First-principles data

When Ni3Se4V (P-42m) ((001) biaxial strain, ε = -1%) is calculated with optB88-vdW, the density of states within about 0.2 eV of the Fermi level is 1.053 states/eV per atom.
We ran PBEsol on Na2AgTlF6 (R3) (-2% biaxial strain in the (11-20) plane) and found that its volume is 14.9 Å³/atom.
We ran PBEsol on HfAu2 (I4/mmm) and found that its density of states within about 0.2 eV of the Fermi level is 0.481 states/eV per atom and its mean Fermi velocity is 3.105 10⁵ m/s.
We ran OFR2 on SSc6SnTe4 (C2/m) (fixed Sc6GeTe4S cell) and found that its density of states within about 0.4 eV of the Fermi level is 0.523 states/eV per atom.
We ran PET-OMAD-S (machine-learned potential) on Ni12Si7Zr2 (P-3) ((11-20) biaxial strain, ε = -3.6%) and found that its energy relative to the unstrained cell is 27.36 meV/atom and its mean in-plane stress, positive in tension is -10.90 GPa.
We ran PET-OMat-S (machine-learned potential) on AgGaSe2 (R-3m) and found that its elastic constant C11 is 64.17 GPa, its elastic constant C12 is 26.25 GPa, its elastic constant C13 is 28.47 GPa, its elastic constant C33 is 183.3 GPa and its elastic constant C44 is 1.67 GPa.
We ran PET-OMAD-S (machine-learned potential) on Zn4S2SeTe (Pm) (-2.4% biaxial strain in the (001) plane) and found that its energy relative to the unstrained cell is 9.502 meV/atom and its mean in-plane stress, positive in tension is -2.883 GPa.
When HI2Lu (P63/mmc) is calculated with PET-OMat-S+D3(BJ) (machine-learned potential), the lowest optical phonon at the zone centre (negative if imaginary) is 14.12 cm⁻¹.